[DFT-PBE] rhombohedral Sc3Al2N5 [R-3m, rhombohedral], O substituting for N (O(N)) (next to 3 Al and 3 Sc), 6.67% O-doped: lattice constant a = 3.073 Å, lattice constant c = 37.78 Å, mean distance from the doped site to its 6 nearest neighbours = 2.232 Å, change in volume per atom = -0.145 %